Computed values

Task: estimate the r²SCAN result for tetragonal YC2 (No. 139).
Answer: states at the Fermi level 0.25 per eV per atom